When CoRu<sub>8</sub> in I4/mmm is calculated with AM05, the calculated VBM–CBM gap is 0.00 eV.

When WVTe<sub>4</sub> in Cm is calculated with r2SCAN+rVV10, the density of electronic states g(E) within roughly 0.2 eV on either side of the Fermi level is 0.407 states/eV per atom.

When C<sub>2</sub>N<sub>2</sub>O<sub>6</sub>S<sub>2</sub> in C2/c (at 6 GPa) is calculated with RS-DDH, the calculated lowest direct bandgap is 6.687 eV.

We ran r2SCAN on Ba6Bi3N2 in I4/mmm (+2% uniaxial strain along [110]) and found that its length of lattice vector a is 5.437 Å, its unit cell dimension c is 28.37 Å, its density is 5.859 g/cm^3, its ⟨d<sub>NN</sub>⟩ is 2.905 Å, its shortest Bi–neighbor distance in the first coordination shell is 3.635 Å and its longest Bi–neighbour distance in the first coordination sphere is 4.336 Å.

We ran HSE06+D3 on Hf<sub>4</sub>SnS<sub>3</sub>Se<sub>7</sub> in P3m1 (-1.6% uniaxial strain along [1-100]) and found that its length of lattice vector a is 3.670 Å, its unit cell dimension c is 31.35 Å, its density is 6.663 g/cm^3, its ⟨d<sub>NN</sub>⟩ is 2.601 Å, its shortest S–neighbor distance in the first coordination shell is 2.528 Å and its longest S–neighbour distance in the first coordination sphere is 2.581 Å.

When V<sub>2</sub>SSe<sub>3</sub> in Pmn2<sub>1</sub> (+3% biaxial strain in the (001) plane) is calculated with TASK (remark: doubtful: the average over energy may be far from the value at the Fermi level itself, and can even change the other way), the density of electronic states g(E) within roughly 0.4 eV on either side of the Fermi level is 0.505 states/eV per atom.

We ran mBJ on Ruddlesden-Popper distrontium titanate (+1% biaxial strain in the (001) plane) and found that its m<sub>h</sub>* (harmonic average over directions) is 1.849 m_0.

When HfH2S2 in C2/m is calculated with r2SCAN+D3(BJ) (remark: doubtful), the unit cell dimension c is 8.323 Å.